First-principles data

According to r2SCAN meta-GGA, H trapped at a vacancy of Si in NbSi2 (space group P6222) (H next to 1 Si and 1 Nb) has a shortest H-Si distance of 1.68 Å, a shortest H-Nb distance of 1.92 Å and a distance of H from the nearest ideal Si site (a vacated one) of 1.06 Å.